DFT results

crystal	case	functional	remark	most negative segregation energy among the sites, from the most stable site in bulk Ir (negative = attractive) [eV]
Si at the Σ9 (114)[1-10] symmetric tilt grain boundary in fcc Ir	0.8 solute atoms per nm²	DFT (r2SCAN)	this method missed its lab check; a lower structure may exist	-0.89